Computed values

When the CH₃C(C)C adsorbate on Ru(101̄5) is calculated with rev-vdW-DF2, the shortest C-Ru distance (adsorbate C, surface Ru) is 1.91 Å, the length of the longest C-C bond within the adsorbed species is 1.50 Å and the C–H bond length in the adsorbate is 1.10 Å.